First-principles data

We ran r²SCAN on trigonal intermetallic BaCu5Al (P-3) and found that its average volume per atom is 19 Å3/atom.
We ran r²SCAN on rhombohedral MnTi3Te6 (manganese titanium telluride) (R-3) and found that its density ρ is 6.08 g/cm3, its E_compound − E_competing phases is 12 meV atom⁻¹, its cohesive energy is 3.88 eV atom⁻¹ and its D(EF) is 0.49 per eV per atom.
When Cu3Ga5Sb2S6 (I-43m) is calculated with HSE, the computed E_gap is 1.8 eV.
When triclinic Tl4Y7UCl28 (thallium yttrium uranium chloride) (P1) is calculated with HSE, the computed E_gap is 2.6 eV.